Computed values

We ran r2SCAN+rVV10 on Lu-doped wurtzite AlN with Lu on 4.17% of cation sites (0 GPa, Al46Lu2N48 quasirandom supercell, single configuration) and found that its average Born dynamical charge of Al transverse to the c axis is 2.54 e, its Z*33(Al), mean, with axis 3 along c is 2.69 e, its average Born dynamical charge of Lu transverse to the c axis is 2.81 e, its Z*33(Lu), mean, with axis 3 along c is 3.05 e, its average Born dynamical charge of N transverse to the c axis is -2.55 e and its Z*33(N), mean, with axis 3 along c is -2.71 e.
We ran r2SCAN+rVV10 on wurtzite AlN with Ca on 8.33% of the cation sites and Hf on 8.33% of the cation sites ((0001) film at -1% biaxial strain, one quasi-random Al40Ca4Hf4N48 cell) and found that its average Born dynamical charge of Al transverse to the c axis is 2.57 e, its Z*33(Al), mean, with axis 3 along c is 2.71 e, its average Born dynamical charge of Ca transverse to the c axis is 2.18 e, its Z*33(Ca), mean, with axis 3 along c is 2.32 e, its average Born dynamical charge of Hf transverse to the c axis is 3.57 e and its Z*33(Hf), mean, with axis 3 along c is 4.02 e.
We ran r2SCAN+rVV10 on B and Gd co-doped wurtzite AlN (4.17% and 4.17% of cation sites, respectively) (0 GPa, Al44B2Gd2N48 quasirandom supercell, single configuration) and found that its average Born dynamical charge of Al transverse to the c axis is 2.55 e, its Z*33(Al), mean, with axis 3 along c is 2.71 e, its average Born dynamical charge of B transverse to the c axis is 2.46 e, its Z*33(B), mean, with axis 3 along c is 2.28 e, its average Born dynamical charge of Gd transverse to the c axis is 3.15 e and its Z*33(Gd), mean, with axis 3 along c is 3.23 e.
When wurtzite AlN with Ca on 16.7% of the cation sites and Hf on 16.7% of the cation sites ((0001) film at -1% biaxial strain, one quasi-random Al32Ca8Hf8N48 cell) is calculated with r2SCAN+rVV10, the average Born dynamical charge of Al transverse to the c axis is 2.62 e, the Z*33(Al), mean, with axis 3 along c is 2.73 e, the average Born dynamical charge of Ca transverse to the c axis is 2.19 e, the Z*33(Ca), mean, with axis 3 along c is 2.23 e, the average Born dynamical charge of Hf transverse to the c axis is 3.50 e and the Z*33(Hf), mean, with axis 3 along c is 3.75 e.